tetragonal AgCu<sub>3</sub>In<sub>5</sub> (#119) by r2SCAN => density of states within about 0.2 eV of the Fermi level 0.295 states/eV per atom
cubic RhSi<sub>2</sub> (#225), lattice fixed to that of RhGe<sub>2</sub> by HSEsol => density of states within about 0.2 eV of the Fermi level 0.293 states/eV per atom, mean Fermi velocity 9.749 10⁵ m/s
Sr2Co4CuSb3 (P-4m2), on the lattice of Sr2Rh4CuSb3 by PBEsol => density of states within about 0.2 eV of the Fermi level 1.020 states/eV per atom, spin polarisation near the Fermi level -22.40 %, largest spin moment on one atom 0.714 μB
tetragonal Al<sub>2</sub>CoNi (#123) by MS0 => density of states within about 0.2 eV of the Fermi level 0.424 states/eV per atom, mean Fermi velocity 4.670 10⁵ m/s
B2 AlRh (#221), +2% isotropic strain within the (110) plane by HSEsol => density of states within about 0.2 eV of the Fermi level 0.191 states/eV per atom, mean Fermi velocity 7.600 10⁵ m/s
Ir7In (Fm-3m) by PBEsol (remark: doubtful) => density of states within about 0.2 eV of the Fermi level 0.757 states/eV per atom
tetragonal CuIn<sub>3</sub>Nd (#107) by PBEsol => density of states within about 0.2 eV of the Fermi level 1.521 states/eV per atom, spin polarisation near the Fermi level 75.96 %, largest spin moment on one atom 3.163 μB
tetragonal Au<sub>2</sub>Nb<sub>2</sub>V (#139) by MS-PBEl => density of states within about 0.2 eV of the Fermi level 0.720 states/eV per atom
triclinic CaCu<sub>4</sub>LaMg<sub>4</sub> (#2) by r2SCAN => density of states within about 0.2 eV of the Fermi level 0.493 states/eV per atom
rhombohedral Cu<sub>2</sub>In<sub>2</sub>SbSn (#160) by optB86b-vdW (remark: doubtful) => density of states within about 0.2 eV of the Fermi level 0.347 states/eV per atom
Al3Te2Se2 (C2/m), -0.75% biaxial strain in the (100) plane by WC => density of states within about 0.2 eV of the Fermi level 0.210 states/eV per atom, energy relative to the unstrained cell 0.869 meV/atom, mean in-plane stress, positive in tension -0.817 GPa
U2Ta (I4/mmm) by r2SCAN => density of states within about 0.2 eV of the Fermi level 2.096 states/eV per atom, mean Fermi velocity 2.285 10⁵ m/s
trigonal Rb2MoF6 (P-3m1, trigonal) by PBEsol => density of states within about 0.2 eV of the Fermi level 0.870 states/eV per atom, spin polarisation near the Fermi level 100 %, largest spin moment on one atom 1.667 μB
monoclinic Ag<sub>5</sub>Cu<sub>3</sub> (#10), (001)-plane biaxial strain: +1.6%, cell clamped out of plane by r2SCAN => density of states within about 0.2 eV of the Fermi level 0.305 states/eV per atom, energy relative to the unstrained cell 6.003 meV/atom, mean in-plane stress, positive in tension 3.795 GPa
tetragonal AlFe<sub>2</sub>O<sub>6</sub>Sc (#123) by r2SCAN => density of states within about 0.2 eV of the Fermi level 0.359 states/eV per atom, spin polarisation near the Fermi level -29.64 %, largest spin moment on one atom 3.051 μB
trigonal AuNiPd<sub>2</sub>Sn<sub>2</sub> (#156) by AM05 => density of states within about 0.2 eV of the Fermi level 0.383 states/eV per atom
Ba2CuH6 (I4/mmm) by HSE06 => density of states within about 0.2 eV of the Fermi level 0.092 states/eV per atom
Ti (P6/mmm), +1% uniaxial strain along [0001] by WC (remark: doubtful: the average over energy may be far from the value at the Fermi level itself, and can even change the other way) => density of states within about 0.2 eV of the Fermi level 1.021 states/eV per atom
rhombohedral OSc<sub>2</sub>Zn (#166) by BLYP => density of states within about 0.2 eV of the Fermi level 0.658 states/eV per atom, mean Fermi velocity 3.156 10⁵ m/s
tetragonal Mo<sub>6</sub>W (#139) by TM (remark: doubtful) => density of states within about 0.2 eV of the Fermi level 0.544 states/eV per atom
rhombohedral Sb<sub>2</sub>Te<sub>3</sub> (#166), (10-10)-plane biaxial strain: +1.5%, cell clamped out of plane by r2SCAN+D3(BJ) => density of states within about 0.2 eV of the Fermi level 0.271 states/eV per atom, energy relative to the unstrained cell 3.333 meV/atom, mean in-plane stress, positive in tension 1.129 GPa
cubic F<sub>6</sub>NbZr (#225), lattice fixed to that of TiNbF<sub>6</sub> by MS0 (remark: doubtful: a missing or small moment may come from starting with too little spin, or none) => density of states within about 0.2 eV of the Fermi level 0.965 states/eV per atom
tetragonal Ag<sub>4</sub>Ga<sub>3</sub>MgSr<sub>2</sub> (#115) by vdW-DF2 => density of states within about 0.2 eV of the Fermi level 0.535 states/eV per atom
trigonal PtSe<sub>2</sub>Te<sub>2</sub>Ti (#156) by TM => density of states within about 0.2 eV of the Fermi level 0.336 states/eV per atom